We ran rev-vdW-DF2 on the reaction Ru(chd)(CO)* → Ru(CO)* + chd* on Ru(0001) (chd: 1,3-cyclohexadiene) (remark: close to its periodic image, so may depend on the cell's size; DFT didn't follow the whole path) and found that its Ru-C distance in the transition state (breaking bond) is 2.84 Å, its magnitude of the transition state's imaginary frequency (rigid slab) is 73 cm-1, its net Bader charge on the adsorbate in the transition state is -0.83 e and its zero-point correction to the forward barrier is -0.01 eV.